DFT results

When the (311) C15 YIr<sub>2</sub> surface in No. 227 is calculated with DFT (r2SCAN) (remark: on (311), next to Ir and Y), the DFT-r2SCAN energy of side-by-side N<sub>2</sub> dissociation products is -2.57 eV.
We ran DFT (r2SCAN) on the (001) surface of Ba3Al2Si2 in Immm (remark: on (001), next to Al, Ba and Si) and found that its DFT-r2SCAN energy of side-by-side N<sub>2</sub> dissociation products is -2.36 eV.
When the (0001) PuNi3-type YIr<sub>3</sub> surface is calculated with DFT (r2SCAN) (remark: on (0001), next to Ir and Y), the DFT-r2SCAN energy of side-by-side N<sub>2</sub> dissociation products is -1.09 eV.
We ran DFT (r2SCAN) on the (100) cubic Sr<sub>8</sub>Ga<sub>7</sub> surface in No. 198 (remark: on (100), next to Ga and Sr) and found that its DFT-r2SCAN energy of side-by-side N<sub>2</sub> dissociation products is -1.59 eV.
We ran DFT (r2SCAN) on the (10-11) surface of Ca2RuZn3 in R-3m (remark: on (10−11), nearest to Zn) and found that its DFT-r2SCAN energy of side-by-side N<sub>2</sub> dissociation products is -0.49 eV.
When the (0001) rhombohedral Li<sub>2</sub>Y<sub>2</sub>Zn<sub>15</sub> surface in No. 166 is calculated with DFT (r2SCAN) (remark: on the YZn3 side of (0001), next to Li, Y and Zn), the DFT-r2SCAN energy of side-by-side N<sub>2</sub> dissociation products is -1.42 eV.
We ran DFT (r2SCAN) on the (11-20) trigonal FeCo<sub>6</sub>Ga<sub>5</sub> surface in No. 164 (remark: on (11−20), next to Co and Fe) and found that its DFT-r2SCAN energy of side-by-side N<sub>2</sub> dissociation products is -0.62 eV.